Simulation summary

PBEsol+DMFT gives copper bismuth oxide [P4/ncc] (remark: not the ground state) a largest screened d-shell local moment in the paramagnetic phase of 0.813 μ_B and a largest equal-time local magnetic moment of any d shell of 0.929 μ_B.
PBEsol+DMFT predicts that the (1 0 0) facet of LaNiGe [P4/nmm] (4.2 Å film) has a largest screened d-shell local moment in the paramagnetic phase of 0.080 μ_B, a largest equal-time local magnetic moment of any d shell of 1.006 μ_B and a quasiparticle mass enhancement 1/Z of 1.118.
PBEsol+DMFT gives a neutral Mn antisite on the Pd site (Mn_Pd) in SrPdMnGe2 [I-4m2] (25-atom cell) a largest screened d-shell local moment in the paramagnetic phase of 3.414 μ_B and a largest equal-time local magnetic moment of any d shell of 3.587 μ_B.
PBEsol+DMFT predicts that the (0 0 1) facet of Hf2Co4Ga3 [C2/m] (7.8 Å film) has a largest screened d-shell local moment in the paramagnetic phase of 0.306 μ_B, a largest equal-time local magnetic moment of any d shell of 1.448 μ_B and a quasiparticle mass enhancement 1/Z of 1.354.
PBEsol+DMFT gives a neutral Cu monovacancy (V_Cu) in CuGaSiO4 [I212121] (28-atom cell) a largest screened d-shell local moment in the paramagnetic phase of 0.002 μ_B and a largest equal-time local magnetic moment of any d shell of 0.146 μ_B.
PBEsol+DMFT gives substitutional Au on the Co site (Au_Co) in CoPd2Al3 [P4/mmm] (1 in 4) a largest screened d-shell local moment in the paramagnetic phase of 0.443 μ_B and a largest equal-time local magnetic moment of any d shell of 1.363 μ_B.
PBEsol+DMFT gives substitutional Cr on the Cd site (Cr_Cd) in cubic cadmium sulfide [F-43m] (1 in 16) a largest screened d-shell local moment in the paramagnetic phase of 3.868 μ_B and a largest equal-time local magnetic moment of any d shell of 3.939 μ_B.
PBEsol+DMFT gives substitutional Mn on the Ti site (Mn_Ti) in spinel MgTi2O4 (25% Mn) a largest screened d-shell local moment in the paramagnetic phase of 4.800 μ_B and a largest equal-time local magnetic moment of any d shell of 4.820 μ_B.
PBEsol+DMFT gives VW4CN4 [P3m1] a largest screened d-shell local moment in the paramagnetic phase of 0.090 μ_B and a largest equal-time local magnetic moment of any d shell of 1.714 μ_B.
PBEsol+DMFT predicts that a neutral N interstitial in Fe2GaSi [P4/mmm] (32-atom cell) has a largest screened d-shell local moment in the paramagnetic phase of 0.237 μ_B and a largest equal-time local magnetic moment of any d shell of 1.679 μ_B.
PBEsol+DMFT predicts that Ta2Co3Al3 [P-4m2] has a largest screened d-shell local moment in the paramagnetic phase of 0.494 μ_B and a largest equal-time local magnetic moment of any d shell of 1.515 μ_B.
PBEsol+DMFT gives CrMn2Ni [Fm-3m] a largest screened d-shell local moment in the paramagnetic phase of 1.816 μ_B and a largest equal-time local magnetic moment of any d shell of 2.647 μ_B.